Simulation summary

r2SCAN meta-GGA predicts that the (210) surface of MgPtTe [F-43m] has an E_vac − E_F of 4.01 eV.

DFT (PBEsol) predicts that Z phase (CrNbN) has a bulk modulus B_0 of 307 GPa.

r2SCAN meta-GGA gives the hydrogen interstitial (Hᵢ) in Hf₂Co₃Ni [#166] a H–host binding energy for a single guest atom of -0.20 eV, a volume change on inserting one H atom of 3.0 Å3, a change in the cell's net magnetic moment due to a single hydrogen interstitial of -0.11 Bohr magnetons and a net moment loss −ΔM on addition of one H atom of 0.11 Bohr magnetons.

r2SCAN meta-GGA gives the (112̄0) ScCuGe surface [#189] a specific surface energy of 1.71 J/m².

r2SCAN+rVV10 gives CsLa₃Pd₂Te₃ [#164] a G of 15 GPa and an E-modulus of 40 GPa.

r2SCAN+rVV10 predicts that GaSiSe [#166] has a net magnetization of 0.00 μB/atom.

r2SCAN meta-GGA predicts that NiIr₃Si₂ [#115] has a G of 80 GPa and an E-modulus of 217 GPa.

r2SCAN+rVV10 gives KHf3N4 [R-3m] a volume of 13.2 Å³/atom.

In experiments on SiC (phase not stated), the formation enthalpy is -65.3 kJ/mol (298 K). HSE06 hybrid DFT predicts that silicon carbide [#62] has an E_form of -0.23 eV per atom.

r2SCAN meta-GGA predicts that Th₂ScC₂As [#194] has a mass density of 8.38 g/cm^3, a formation energy with respect to competing phases of 166 meV atom⁻¹, a cohesive energy of the solid of 6.39 eV per atom and a DOS at E_F of 0.13 per eV per atom.

r2SCAN meta-GGA gives Zr3Re5Co [R-3] a calculated E_g of 0.00 eV.

r2SCAN meta-GGA gives the (111) Li₄SrO surface [#129] a specific surface energy of 0.52 J/m².

r2SCAN+rVV10 gives the (001) surface of AlMo3Si2ON8H3 [Cm] a specific surface energy of 0.37 J/m².

HSE06 hybrid DFT predicts that ordered Ga₀.₅Al₀.₅Sb [#122] has a calculated E_g of 1.40 eV.

r2SCAN+rVV10 predicts that Li₄Mg₂Bi₂Se [#164] has a net magnetization of 0.00 μB/atom.

r2SCAN meta-GGA predicts that KLa₄Pd₁₅ [#123] has a bulk modulus B_0 of 104 GPa.

HSEsol gives ordered In₀.₅Al₀.₅Cl₂ [#62] a net magnetization of 0.00 μB/atom.

r2SCAN meta-GGA gives a neutral oxygen vacancy (V_O) in MgZr₂O₅ [#63] a vacancy-induced change in total magnetic moment of 0.00 Bohr magnetons.

r2SCAN meta-GGA predicts that Mg₅Pt₆Pb [#129] has an E_form of -0.78 eV per atom.

r2SCAN+U+rVV10 gives KNiP3O9 [R3] a mass density of 2.76 g/cm^3 and a formation energy with respect to competing phases of -4 meV atom⁻¹.

r2SCAN+U predicts that a neutral vanadium vacancy (Vac_V) in vanadium(II) phosphate [#64] (under vanadium-rich conditions) has a formation energy of 1.57 eV.

r2SCAN+rVV10 predicts that Bi₅Se₈ [#166] has a volume of 28.8 Å³/atom.

r2SCAN, against HSE06's band edges gives the hydrogen interstitial (Hᵢ) in Be₁₂GeSi₈B₃C₉N₃ [#185] a formation energy of interstitial H⁺ with the Fermi level at the valence band maximum of 2.50 eV.

r2SCAN meta-GGA gives the (010) CdAl₁₂Sn₅O₂₄ surface [#1] a specific surface energy of 0.92 J/m².